First-principles data

CuGa₅Te₈ (space group P4̄2m, #111), temperature: 600, bands: hse06, carriers: holes, doping: 19 by perturbation theory (r2SCAN) → ε_∞ used in AMSET 10.7